Calculated properties

crystal	system	theory	remark	result
perovskite SrTiO3/LaAlO3 (111) superlattice	2 and 2 cation planes in turn, stress-free, space group R3	HSE06 on r2SCAN+rVV10 geometries	not checked against measurements; functionals give different space groups	theoretical energy gap 4.28 eV
B1-phase Al0.75Sc0.25N with Gd occupying 4.17% of cation sites	unstressed, disorder represented by a single Al34Sc12Gd2N48 quasirandom cell	GGA-PBEsol	the same calculation in HSE06 missed its lab check; 4f levels left out	theoretical energy gap (counting any defect levels) 1.18 eV
cadmium-doped HfO2 in the polar Pca2_1 phase, Cd on 3.12% of cation sites with compensating V_O on 1.56% of O sites	unstressed, disorder represented by a single Hf31CdO63 quasirandom cell	HSE	not checked against measurements	theoretical energy gap (counting any defect levels) 4.81 eV
t-phase Hf0.5Zr0.5O2 (space group P42/nmc) with 6.25 cation% Ti	epitaxially strained to the (111) plane of the polar phase at 0% biaxial strain, in its own lowest-energy orientation, single Hf15Zr15Ti2O64 SQS	HSE06 on r2SCAN+rVV10 geometries	not checked against measurements	theoretical energy gap (counting any defect levels) 5.18 eV
wurtzite AlN co-doped with B (16.7% of cation sites) and Lu (16.7% of cation sites)	unstressed, disorder represented by a single Al32B8Lu8N48 quasirandom cell	r2SCAN+rVV10	the same calculation in HSE06 missed its lab check	theoretical energy gap (counting any defect levels) 3.24 eV
calcium and hafnium co-doped GaN, rocksalt phase, at 16.7% and 16.7% of the cation sites, respectively	unstressed, disorder represented by a single Ga32Ca8Hf8N48 quasirandom cell	GGA-PBEsol	the same calculation in HSE06 missed its lab check	theoretical energy gap (counting any defect levels) 1.46 eV
wurtzite AlN with Ca on 18.8% of the cation sites and compensating vacancies on 6.25% of the N sites	stress-free, one quasi-random Al39Ca9N45 cell	GGA-PBEsol	the same calculation in HSE06 missed its lab check	theoretical energy gap (counting any defect levels) 0.78 eV
tetragonal P42/nmc phase of Hf0.5Zr0.5O2 with 3.12% of the O sublattice left vacant without charge compensation	epitaxially strained to the (001) plane of the polar phase at 0% biaxial strain, in its own lowest-energy orientation, single Hf16Zr16O62 SQS	r2SCAN+rVV10	not checked against measurements	theoretical energy gap (counting any defect levels) 1.36 eV
layered hexagonal AlN (layers constrained to be planar) co-doped with 2.08% Mg on the cation sublattice and 2.08% O on the anion sublattice	unstressed, disorder represented by a single Al47MgN47O quasirandom cell	HSE06 on r2SCAN+rVV10 geometries	this method missed its lab check	theoretical energy gap (counting any defect levels) 4.70 eV
polar o-ZrO2 with 6.25% of the cations replaced by Ce	(111) film, equibiaxial strain +2%, one SQS realization (Zr30Ce2O64), lowest unconstrained path found for polarization switching in 32 f.u.	HSE06 on r2SCAN+rVV10 geometries	-	theoretical energy gap (at the transition state) 4.09 eV
B1-phase GaN with Y occupying 50% of cation sites	unstressed, disorder represented by a single Ga24Y24N48 quasirandom cell	HSE06 on r2SCAN+rVV10 geometries	this method missed its lab check	theoretical energy gap (counting any defect levels) 2.37 eV
antipolar orthorhombic (Pbca) ZrO2 doped with 6.25 cat.% Y, charge-compensated by oxygen vacancies on 1.56% of the O sites	epitaxially strained to the (111) plane of the polar phase at -1% biaxial strain, in its own lowest-energy orientation, single Zr30Y2O63 SQS	r²SCAN	not checked against measurements	theoretical energy gap (counting any defect levels) 3.85 eV